DFT results

- bixbyite In2O3 in Ia-3, Co on In's site, S6-symmetric In site, charge +1, 1 unpaired electron: PBEsol distance from Co to O (the 6 nearest O) 1.94 Å